DFT results

With hybrid DFT (HSE06), we obtain for tetragonal TaNb2Ga (space group P4/mmm, tetragonal) a calculated bandgap of 0.00 eV.
With rigid-ion Morse (force field), we obtain for gamma-magnesium orthosilicate (+3% strain along [111], no Poisson relaxation) a strain energy E_s of 8.433 meV/atom and a uniaxial stress σ (positive in tension) of 9.074 GPa.
With hybrid DFT (HSE06), we obtain for tetragonal ScNbSi (space group P4/nmm, tetragonal) an average volume per atom of 18.5 Å3/atom.
With evGW0@r2SCAN, we obtain for stannite Ag2CdSnSe4 a calculated lowest direct band-gap energy E_dir of 0.557 eV.